Q: What does r²SCAN+rVV10 give for hexagonal Br2 H1 La1 (P63/mmc) (T/K = 600)?
A: The median free path of the heat carriers is 18 nm, the median velocity of the phonons responsible for heat conduction is 2.2 km/s and the median τ of heat-carrying phonons is 7.6 ps.

Task: estimate the r2SCAN meta-GGA result for tetragonal TaO(PO4) (T/K = 600).
Answer: median free path of the heat carriers 12 nm, median velocity of the phonons responsible for heat conduction 3.1 km/s and median τ of heat-carrying phonons 3.4 ps